Calculated properties

L12 LaPd3 (Pm-3m) was studied in r²SCAN, Reuss's bound at 300 K, where its r2SCAN-calculated K_Reuss at 300 K equals 111.6 GPa. delafossite CuFeO2 (R-3m) was studied in Boltzmann equation in r²SCAN+U, where its coherence fraction κC/κL at 300 K (r2SCAN+U, BTE) equals 1.00 % and its average phonon linewidth-to-frequency ratio at 300 K from the Boltzmann transport equation with r2SCAN+U equals 2.00 %. Within r2SCAN, SrCe2N3 (P63/mmc) is found to have a compression modulus of 117 GPa. The (0001) face of CrLa3S7Zn (P63) was studied in r2SCAN, where its surface energy γ equals 0.70 J m⁻². Within r2SCAN, Ca2Pt2Cu (Immm) is found to have a compression modulus of 92 GPa. Ag2GaInO4 (C2/m) was studied in r2SCAN, where its density ρ equals 7.23 g/cc, its E_compound − E_competing phases equals 28 meV atom⁻¹ and its energy of cohesion equals 4.10 eV atom⁻¹. Within Boltzmann equation in the hybrid HSE06, with Se's mass set to 32.1, CuZn2InSe4 (I-42m) (temperature: 300, mass of: Se, mass: 32.1) is found to have an average κL at 300 K (HSE06 BTE, one element's mass modified) of 12.54 W m⁻¹ K⁻¹, a phonon thermal conductivity κph in the best heat-conducting direction at 300 K from HSE06 Boltzmann transport, with the mass of one atomic species altered of 12.55 W m⁻¹ K⁻¹, a smallest principal value of the HSE06 BTE lattice thermal conductivity tensor at 300 K with the mass of one element artificially altered of 12.52 W m⁻¹ K⁻¹, a HSE06 BTE anisotropy factor of κ_lat (max/min over directions) at T = 300 K with the mass of one atomic species changed of 1.00, a HSE06-BTE mean phonon thermal conductivity κph at 300 K with no isotope disorder and the mass of one element substituted of 12.75 W m⁻¹ K⁻¹ and a phonon ⟨Γ/ω⟩ at 300 K (HSE06, BTE, modified mass for one element) of 1.31 %. CuNiS2 (P3m1) was studied in r²SCAN+rVV10, where its total magnetic moment per atom equals 0.26 μB per atom.